| formula | space group | method | result |
|---|---|---|---|
| Pb4MnSb3O13 | Cm | r2SCAN+U | hole mass (at 5° from the normal to the ab plane) 3.3 m_e; hole mass (along b) 4.5 m_e; hole mass (at 5° from a) 12 m_e |
| ScCoH3 | Cmcm | r2SCAN | hole mass (along a) 1.5 m_e; hole mass (along c) 2.1 m_e; hole mass (along b) 2.4 m_e |
| ordered Na0.5Li1.5NpS3 | C2/m | r2SCAN | hole mass (along b) 1.6 m_e; hole mass (at 15° from [10−1]) 6.8 m_e; hole mass (at 25° from [101]) 7.0 m_e |
| BaMo2O5(SeO3)2 | Cmc21 | r2SCAN | hole mass (along c) 3.7 m_e; hole mass (along b) 8.5 m_e; hole mass (along a) 22 m_e |
| Rb2CuAgH4 | Fddd | r2SCAN | hole mass (along a) 0.76 m_e; hole mass (along c) 2.7 m_e; hole mass (along b) 8.2 m_e |
| C7H13N3 | P-1 | r2SCAN+rVV10 | hole mass (at 14° from [101]) 2.1 m_e; hole mass (at 25° from [11−1]) 3.1 m_e; hole mass (at 19° from [1−10]) 8.6 m_e |
| Cu2CdGeSe2S2 | Fmm2 | r2SCAN | hole mass (along a) 0.63 m_e; hole mass (along c) 0.97 m_e; hole mass (along b) 1.6 m_e |
| BaSe2 | I4/mmm | r2SCAN+rVV10 | hole mass (in the ab plane) 0.96 m_e; hole mass (along c) 0.83 m_e |
| FePtGaO6 | P-31c | r2SCAN+U | hole mass (in the ab plane) 1.9 m_e; hole mass (along c) 2.4 m_e |
| cryolite-type Na3CrF6 | - | r2SCAN+U | hole mass (at 9° from the normal to the ab plane) 21 m_e; hole mass (along b) 29 m_e; hole mass (at 9° from a) 35 m_e |
| C12H12EuNaO12 | C2221 | r2SCAN+rVV10 | hole mass (along c) 1.1 m_e |
| Cs4MnS4 | P42/nmc | r2SCAN+rVV10 | hole mass (in the ab plane) 1.6 m_e; hole mass (along c) 4.3 m_e |
| Ba8Mn8O21 | Pm | r2SCAN+U | hole mass (at 8° from a) 2.1 m_e; hole mass (at 8° from the normal to the ab plane) 9.4 m_e |
| ZnCl2 | I-42d | r2SCAN+rVV10 | hole mass (in the ab plane) 2.0 m_e; hole mass (along c) 1.9 m_e |
| Ba4SrMn2O9 | P321 | r2SCAN+U | hole mass (in the ab plane) 20 m_e; hole mass (along c) 3.6 m_e |
| Li3NdBi2S6 | C2/m | r2SCAN | hole mass (at 11° from a) 0.26 m_e; hole mass (at 11° from the normal to the ab plane) 0.92 m_e; hole mass (along b) 1.3 m_e |
| Cs2WCl4F2 | C2/m | r2SCAN+U+rVV10 | hole mass (along a) 9.8 m_e; hole mass (along b) 25 m_e |
| C6H15N3O10P2 | P21 | r2SCAN+rVV10 | hole mass (along b) 4.9 m_e; hole mass (at 8° from c) 25 m_e |
| Sr2PtO4 | I41/acd | r2SCAN | hole mass (in the ab plane) 1.4 m_e; hole mass (along c) 48 m_e |
| BaYAgTe3 | C2/m | r2SCAN+rVV10 | hole mass (along b) 0.20 m_e; hole mass (at 7° from c) 0.75 m_e; hole mass (at 7° from the normal to the bc plane) 2.4 m_e |
| ordered CuTe0.5Se1.5 | Cc | r2SCAN | hole mass (along b) 0.66 m_e; hole mass (along [10−1]) 1.2 m_e; hole mass (at 6° from [101]) 3.4 m_e |
| TbErAg2Se4 | Cmm2 | r2SCAN | hole mass (along c) 0.57 m_e; hole mass (along a) 0.59 m_e; hole mass (along b) 0.59 m_e |
| NaBeInBr4 | P21/m | r2SCAN+rVV10 | hole mass (at 4° from the normal to the ab plane) 0.61 m_e; hole mass (along b) 1.1 m_e; hole mass (at 4° from a) 1.3 m_e |
| Ti4O5 | I4/m | r2SCAN+U | hole mass (in the ab plane) 18 m_e; hole mass (along c) 0.70 m_e |